Ti4RuAu (space group P4/mmm) / PET-OMat-S (machine-learned potential) / mean atomic volume 16 Å3/atom